Calculated properties

r2SCAN meta-GGA run on hexagonal Li3B2C6 [#191] finished: volume = 7.7 Å³ per atom
r2SCAN with the gap of HSE06, with independent particles run on monoclinic AlY2TeSeBr3Cl2 [#5] finished: film's extinction coefficient k at 193 nm = 1.22, film's refractive index n at 193 nm = 2.21
Boltzmann transport with scattering in proportion to the density of states (r2SCAN's bands fitted to HSE06's, with spin-orbit coupling) run on orthorhombic Sn3Ge [#33], temperature: 300, bands: hse06 finished: Seebeck coefficient without doping at 300 K, with scattering in proportion to the density of states = -121 μV/K
r2SCAN meta-GGA run on orthorhombic Cu2Ni2FeGd [#65] finished: volume = 14.2 Å³ per atom
Boltzmann equation in r2SCAN+U run on orthorhombic PtFeNaO4 [#26] (remark: without scattering by spins) finished: ratio of the lattice thermal conductivity in r2SCAN+U at 300 K in the best direction to that in the worst = 3.9, lattice thermal conductivity in r2SCAN+U at 300 K in the worst direction = 5.97 W/(m K), mean lattice thermal conductivity at 300 K by the Boltzmann equation in r2SCAN+U = 12.11 W/(m K)
a fit to the RPA's screening (on r2SCAN's bands) run on rhombohedral AgLiCl2 [#166] finished: inverse range of the screening = 1.35 Å⁻¹
r2SCAN meta-GGA run on LiMgPt6 [Fm-3m], (331) surface finished: surface energy = 1.78 J/m²
HSE06 hybrid DFT run on BeCO3 [P4122] finished: calculated band gap = 8.10 eV
r2SCAN meta-GGA run on rhombohedral Nb3Li2N4 [#166], (0001) facet finished: surface energy = 0.34 J/m²
HSE06 with spin-orbit coupling where it matters, averaged at 300 K, over all directions run on tetragonal CdMgBaAs2 [#129], carriers: both finished: mean hole mass in HSE06 = 0.51 mₑ
r2SCAN meta-GGA run on YMg4Zr4 [I4/mmm] finished: magnetic moment = 0.00 μB per atom
r2SCAN meta-GGA run on Ta2Mn3Si [P63/mmc] finished: magnetic moment = 0.00 μB per atom
strained cells' stresses (r2SCAN) run on cubic Ga12ZnBa4Ge4P6 [#217], temperature: 600, bands: hse06, carriers: electrons, doping: 19 finished: longitudinal modulus, as AMSET was given it = 110 GPa
Boltzmann equation in r2SCAN+rVV10 run on NaLaO2 [I41/amd], temperature: 300 finished: mean lattice thermal conductivity in r2SCAN with dispersion forces at 300 K = 4.94 W/(m K), lattice thermal conductivity in its worst direction at 300 K by the Boltzmann equation in r2SCAN = 4.69 W/(m K), ratio of the best direction's lattice thermal conductivity to the worst's at 300 K by the Boltzmann equation in r2SCAN = 1.08, mean width of the phonons, as a share of their frequency, at 300 K by the Boltzmann equation in r2SCAN = 3.50 %, share of the lattice thermal conductivity that is tunnelling between modes at 300 K by the Boltzmann equation in r2SCAN = 7.00 %
r2SCAN+rVV10 run on tetragonal PtCs2Te8Se8 [#117] finished: shear modulus = 8 GPa, Young's modulus = 23 GPa
r2SCAN meta-GGA run on orthorhombic Os2GeSi2 [#60] finished: energy above competing phases = 46 meV/atom, cohesive energy = 6.18 eV/atom
HSE06 hybrid DFT run on LuCu6Ta7O22 [C2], temperature: 300 finished: lattice thermal conductivity along c at 300 K by the Boltzmann equation in HSE06 = 2.51 W/(m K)
r2SCAN+U run on MgVO3 [Pnma] finished: calculated least direct gap = 0.71 eV
r2SCAN meta-GGA run on Ni2Ga2Al [P-3m1], (01-11) surface, no spin finished: surface energy = 1.57 J/m²
r2SCAN+rVV10 run on orthorhombic Al2KCsO4 [#61], temperature: 300 finished: share of the heat-carrying phonons' scattering that is by four-phonon collisions at 300 K by the Boltzmann equation in r2SCAN = 15.9 %, free path beyond which half of the heat is carried at 300 K by the Boltzmann equation in r2SCAN = 1.8 nm
GGA-PBEsol run on Pt4HgZn3 [P4/mmm] finished: phonon-limited resistivity at 300 K = 3.9 μΩ cm
strained cells' levels (r2SCAN, without spin-orbit coupling) run on hexagonal BiMg3N [#194], temperature: 600, bands: hse06, carriers: holes, doping: 19 finished: holes' deformation potential = 2.4 eV
HSE06 hybrid DFT run on rhombohedral ReSnO3 [#148] finished: calculated least direct gap = 0.77 eV
r2SCAN meta-GGA run on Ti5Be2B8 [Amm2] finished: magnetic moment = 0.00 μB per atom
HSE06 hybrid DFT run on Sr3Ta2O8 [C2/c] finished: calculated least direct gap = 5.67 eV, density = 6.28 g/cm³, energy above competing phases = 48 meV/atom
GGA-PBEsol run on BaBe5 [P6/mmm] finished: volume = 13.8 Å³ per atom
r2SCAN+U run on tetragonal CuO [#127], temperature: 300 (remark: without scattering by spins) finished: lattice thermal conductivity in its best direction at 300 K by the Boltzmann equation in r2SCAN+U = 60.96 W/(m K), mean lattice thermal conductivity with one isotope of each element at 300 K by the Boltzmann equation in r2SCAN+U = 38.98 W/(m K), lattice thermal conductivity along a at 300 K by the Boltzmann equation in r2SCAN+U = 25.87 W/(m K), lattice thermal conductivity along b at 300 K by the Boltzmann equation in r2SCAN+U = 25.87 W/(m K), lattice thermal conductivity along c at 300 K by the Boltzmann equation in r2SCAN+U = 60.96 W/(m K); vs experiment: CuO (C2/c): thermal conductivity 13.5 W/(m K) (298 K)
r2SCAN meta-GGA run on cubic Co4Fe3Sc [#229], (310) facet finished: surface energy = 2.53 J/m²
r2SCAN meta-GGA run on tetragonal ZnThSbN [#129], temperature: 300 finished: lattice thermal conductivity along c at 300 K by the Boltzmann equation in r2SCAN = 1.44 W/(m K)
r2SCANh run on monoclinic VGaO4 [#12] finished: formation energy = -2.32 eV per atom
phonons alone in r2SCAN, at 300 K run on Mg3B5C [P-62m] finished: mean free path of electrons at 300 K in r2SCAN, with any correction for spin-orbit coupling = 35.6 nm, phonon-limited resistivity at 300 K = 5.48 μΩ cm
Boltzmann equation in r2SCAN+U run on orthorhombic Cu3AgO2 [#72], temperature: 300 finished: mean lattice thermal conductivity at 300 K by the Boltzmann equation in r2SCAN+U = 1.64 W/(m K), lattice thermal conductivity in its worst direction at 300 K by the Boltzmann equation in r2SCAN+U = 1.56 W/(m K), ratio of the best direction's lattice thermal conductivity to the worst's at 300 K by the Boltzmann equation in r2SCAN+U = 1.08, mean width of the phonons, as a share of their frequency, at 300 K by the Boltzmann equation in r2SCAN+U = 5.91 %, share of the lattice thermal conductivity that is tunnelling between modes at 300 K by the Boltzmann equation in r2SCAN+U = 19.36 %